| crystal | case | theory | r(Ge-Cl) at the TS, bond formed [Å] | r‡(Ge-Ge), bond cleaved in the reaction [Å] | lower bound on the imaginary-mode wavenumber of the transition state [cm-1] |
|---|---|---|---|---|---|
| Ge(111) terminated with one H per outermost Ge atom | etch step (*Ge)GeCl3 + Cl(g) → *Ge• + GeCl4(g) (Cl• breaking the last Ge-Ge back bond; once the site has reacted with 2 HCl), 1.25 nm² slab cell | r²SCAN+rVV10 | 2.99 | 2.59 | 149 |